[N12] V2WSi2 (space group P4/mbm), (100) surface, 19.3 Å film: DOS within ~0.2 eV of EF = 0.818 states/eV per atom